hexagonal AlBNP (space group P-6m2) by optB86b-vdW -> harmonic mean of the directional hole effective masses 0.231 m_e